At the SCAN level, Mo2NiRh (Cmmm) shows a density of states within about 0.2 eV of the Fermi level of 0.806 states/eV per atom and a mean Fermi velocity of 3.683 10⁵ m/s.

At the vdW-DF2 level, cubic GaHgRhIr (F-43m) shows a density of states within about 0.2 eV of the Fermi level of 0.456 states/eV per atom, a mean Fermi velocity of 5.332 10⁵ m/s, an elastic constant C11 of 151.8 GPa, an elastic constant C12 of 107.8 GPa and an elastic constant C44 of -41.77 GPa.

According to DFT (LDA), GeSi5C2 (Amm2) (at 4.5 GPa) has a density of states within about 0.2 eV of the Fermi level of 0.157 states/eV per atom.

According to mBEEF, HfNb5 (Cmmm) has a density of states within about 0.2 eV of the Fermi level of 1.484 states/eV per atom.

According to optB86b-vdW, orthorhombic CrTi$_{2}$ (Cmcm) (-1% biaxial strain in the (001) plane) has a density of states within about 0.2 eV of the Fermi level of 1.344 states/eV per atom.

At the HISS level, orthorhombic Rh$_{2}$W (Immm) shows a density of states within about 0.2 eV of the Fermi level of 0.547 states/eV per atom, a mean Fermi velocity of 6.523 10⁵ m/s, a shear modulus (Hill average) of 151.3 GPa, a Young's modulus (Hill average) of 394.0 GPa, a Poisson's ratio (Hill average) of 0.302 and a longitudinal speed of sound in a polycrystal of 5.891 km/s.

According to BEEF-vdW, orthorhombic Mo$_{4}$VNb (Cmmm) has a density of states within about 0.2 eV of the Fermi level of 0.531 states/eV per atom.

According to DFT-r2SCAN, orthorhombic PdB (Cmcm) has a density of states within about 0.2 eV of the Fermi level of 0.352 states/eV per atom, a mean Fermi velocity of 5.781 10⁵ m/s, a Drude plasma energy (mean over directions) of 5.994 eV and a resistivity times mean free path, ρλ (mean over directions) of 9.587 10⁻¹⁶ Ω m².

At the rev-vdW-DF2 level, La2Ir2Ag (Immm) shows a density of states within about 0.2 eV of the Fermi level of 0.658 states/eV per atom.

At the r2SCAN+SOC level, Y2BiO2 (I4/mmm) (+4.5% uniaxial strain along [100]) shows a density of states within about 0.2 eV of the Fermi level of 0.133 states/eV per atom and a uniaxial stress, positive in tension of 4.091 GPa.

At the LAK level, hexagonal AuBa (P6$_{3}$/mmc) (on the lattice of BaIr) shows a density of states within about 0.2 eV of the Fermi level of 0.734 states/eV per atom and a mean Fermi velocity of 4.127 10⁵ m/s.

At the revTPSS level, Zr2ZnN (P63/mmc) shows a density of states within about 0.2 eV of the Fermi level of 0.467 states/eV per atom.

According to DFT-HSE06, orthorhombic LuO$_{3}$ (Cmcm) (-1% biaxial strain in the (001) plane) has a density of states within about 0.2 eV of the Fermi level of 0.329 states/eV per atom, an energy relative to the unstrained cell of 1.287 meV/atom and a mean in-plane stress, positive in tension of -1.781 GPa.

At the DFT-PBEsol level, tetragonal ZnMgTi$_{2}$Lu$_{4}$N$_{2}$ (I4/mmm) shows a density of states within about 0.2 eV of the Fermi level of 0.847 states/eV per atom, a shear modulus (Hill average) of 72.74 GPa, a Young's modulus (Hill average) of 178.4 GPa, an elastic constant C11 of 178.6 GPa, an elastic constant C12 of 56.01 GPa and an elastic constant C13 of 75.92 GPa.

According to BEEF-vdW, B11 AgTi (+2.4% uniaxial strain along [110]) has a density of states within about 0.2 eV of the Fermi level of 0.527 states/eV per atom, a mean Fermi velocity of 3.475 10⁵ m/s, an energy relative to the unstrained cell of 1.420 meV/atom and a uniaxial stress, positive in tension of 1.392 GPa.

According to DFT-r2SCAN, orthorhombic CrNb$_{7}$ (Cmmm) has a density of states within about 0.2 eV of the Fermi level of 1.307 states/eV per atom.